First-principles data

compound; space group; theory; formation energy from the elements [eV/atom]
InTiF5; Imm2; r2SCAN+SOC; -3.12
Ti4VMo3C4; R3m; PET-MAD-S 1.6 (machine-learned potential); -0.56
LaZnInGa2; Imm2; r2SCAN meta-GGA; -0.53
InGaSe2I2; Cm; r2SCAN+D3(BJ); -0.75
MnFeGa2; Fm-3m; HSE06 hybrid DFT; -0.01
Zr2RuCo3; R-3m; DFT (PBEsol); -0.36
TiRh2Zn; Pmmm; r2SCAN-L; -0.75
RuAg4; R-3m; optB88-vdW; 0.25